Calculated properties

According to DFT-r2SCAN, Ca2OSe (Pmmm, #47) has a volume of 20 Å³ per atom.
At the r2SCAN+rVV10 level, Cs8H3O (R-3m, #166) shows a volume of 49 Å³ per atom.
According to DFT-r2SCAN, InHf4Sn2N3 (R-3m, #166) has a volume of 17 Å³ per atom.
According to r2SCAN+rVV10, Al2Ge5O13 (P-1, #2) has a volume of 9 Å³ per atom.
According to r2SCANh, MgBeSn2P4 (I-4) has a volume of 22 Å³ per atom.
According to DFT-r2SCAN, V2W3MoO17 (P-1, #2) has a volume of 14 Å³ per atom.
According to DFT-HSE06, Li23N8H (Pmn21, #31) has a volume of 8 Å³ per atom.
According to DFT-r2SCAN, Na23Sb7S31 (C2, #5) has a volume of 24 Å³ per atom.
At the DFT-r2SCAN level, KNaSi2 (I41/acd, #142) shows a volume of 26 Å³ per atom.
At the DFT-r2SCAN level, VRe2N2 (P63/mmc) shows a volume of 10 Å³ per atom.
At the r2SCAN+rVV10 level, RbNbTe2 (P63/mmc, #194) shows a volume of 29 Å³ per atom.
According to DFT-r2SCAN, ScCoGe (P-62m, #189) has a volume of 16 Å³ per atom.
At the DFT-r2SCAN level, Rh3Al2Sn (P4/mmm, #123) shows a volume of 14 Å³ per atom.
According to DFT-r2SCAN, Ni3Al2Si3 (Pmmn) has a volume of 13 Å³ per atom.
According to DFT-r2SCAN, Sr5GaO2 (Cmmm, #65) has a volume of 27 Å³ per atom.
At the DFT-r2SCAN level, ThIrAlH2 (P63/mmc, #194) shows a volume of 14 Å³ per atom.